crystal; symmetry; system; functional; remark; smallest-magnitude principal value of the ¹¹⁵In hyperfine tensor [MHz]; A(¹¹⁵In) principal value (second largest in magnitude) [MHz]; largest-magnitude principal value of the ¹¹⁵In hyperfine tensor [MHz]
bixbyite indium oxide; Ia-3, No. 206; (Al_In + N_O) complex, charge +2, spin 1/2, on the In site with 6 O at a mean 2.19 Å, about C1 symmetry, nucleus: In with 5 O at 2.10 to 2.17 Å, 3.04 Å from the atom with the most spin; HSE06; the isotropic part lacks core polarization; -12.7; -24.4; -25.5